DFT results

PBEsol run on MgPbSSe [No. 156] finished: hole mass (harmonic mean over directions) = 0.589 m_e